Task: estimate the r2SCAN result for an O vacancy adjacent to Hf at the Al position in theta-aluminum(III) oxide (in its lowest form at each charge) (remark: not checked against measurements).
Answer: relaxation volume in charge state +1 with the Fermi level at the valence band maximum 7.1 Å³, trace of the relaxation volume tensor for q = +1, E_F at the CBM 14.2 Å³, biaxial strain coefficient of the formation energy ((001) plane, tensile strain positive) in charge state +1, Fermi energy at the valence-band maximum -130 meV/% and dE^f/dε under [100] uniaxial tension, charge state +1, E_F = E_V -32 meV/%